perovskite VMnO$_{3}$ in Pnma was studied in r2SCAN (remark: the magnetic order is undecided), where its largest site-resolved magnetic moment equals 4.01 μB, its spontaneous magnetization equals 1.43 T and its min(E$_{non}$-FM) − E$_{FM}$ equals 1 meV per magnetic atom.
Within r2SCAN, SnCoF$_{6}$ in R-3 is found to have an incompressibility of 26 GPa.
Within r2SCAN+rVV10, LiSiB in F-43m is found to have a maximum zone-center phonon frequency without the nonanalytic correction of 637 cm-1, a scattering efficiency S of the strongest band at Raman shifts from 700 to 1400 cm⁻¹ of 0.0 10⁻⁹ per cm and steradian and a combined scattering efficiency of all Raman peaks from 700 to 1400 cm⁻¹ (longitudinal optical phonons omitted) of 0.0 10⁻⁹ per cm and steradian.
In$_{3}$AgP$_{2}$Se$_{2}$ in P-4m2 was studied in r2SCAN+rVV10, where its net spin moment equals 0.00 μB per atom.
Within r2SCAN+rVV10, ZnYCsTe$_{3}$ in Cmcm is found to have an incompressibility of 23 GPa.
Within r2SCAN, GaZnMnTi in Pmmm is found to have a mass density of 6.67 g/cc, a formation energy with respect to competing phases of 16 meV/atom, an atomization energy per atom of 3.38 eV/atom and a total DOS at the Fermi energy of 0.42 per eV per atom.
Within r2SCAN, from the optical spectrum, Heusler ScPd2In in Fm-3m is found to have a conduction-electron plasma energy of 5.90 eV.
Within G0W0@r2SCAN, zinc-blende GeSi in F-43m is found to have a G0W0 onset of fast impact ionisation for electrons of 5.07 eV, a calculated G0W0 quasiparticle gap used in the ionisation rate calculation of 1.25 eV, a G0W0 onset of fast hole-initiated impact ionisation of 5.0 eV and a G_0W_0 lifetime τ$_{e}$ at E − E$_{CBM}$ = 15 eV of 0.49 fs. When Si0.5Ge0.5 (alloy, amorphous) is measured, the optical gap is 1.45 eV (film, hydrogenated a-Si,Ge:H, about 50 at.% Ge, glow discharge, Tauc plot).
the pyrochlore bismuth iridate (111) surface was studied in r2SCAN, where its surface formation energy equals 1.16 J/m^2.
calcium orthosilicate in Fd-3m was studied in Boltzmann equation in the hybrid HSE06, where its wave-like tunneling fraction of κ$_{L}$ at 300 K from the Boltzmann transport equation with HSE06 equals 6.03 %, its κ$_{L}$ anisotropy (max/min) at 300 K from the HSE06 phonon BTE equals 1.00, its κ$_{L}$ along the lowest-κ$_{L}$ direction (HSE06, 300 K) equals 8.10 W m-1 K-1, its mode-averaged relative phonon linewidth ⟨Γ/ω⟩ (HSE06 + BTE, 300 K) equals 2.22 % and its direction-averaged lattice thermal conductivity κ$_{lat}$ at 300 K from the HSE06 phonon BTE equals 8.06 W m-1 K-1.
Within LDA, CoNaAs in P4/nmm is found to have a net spin moment of 0.00 μB per atom.
Within full matrix elements in PBEsol, on HSE06's bands, chalcopyrite zinc silicon diphosphide is found to have a hole mobility calculated with full matrix elements of 380 cm²/(V s).